{"formula": "AgNb2O6", "sg": "P21/c", "case": "(001) facet, on: anion", "xc": "r²SCAN", "ΔE_ads (CH3, anion site) [eV]": -1.25}
{"formula": "Mg3Mo7O24", "sg": "P21", "case": "(001) surface, on: anion", "xc": "r²SCAN+U", "ΔE_ads (CH3, anion site) [eV]": -1.16}